DFT results

Formula; Symmetry; Case; Theory; Remark; Transverse orbital magnetoresistance Δρ/ρ at Bλ = 100 T nm (averaged over three axes) [%]; Transverse orbital magnetoresistance Δρ/ρ at Bλ = 1000 T nm (averaged over three axes) [%]; Orbital LMR at B × MFP = 100 T nm (mean of three axes) [%]; Orbital LMR at B × MFP = 1000 T nm (mean of three axes) [%]
AuSiY; P6₃/mmc, #194; relaxed using the r2SCAN functional; r2SCAN + SOC + Boltzmann transport with a constant mean free path; not checked against measurements; 1.5; 43; 0.35; 8.3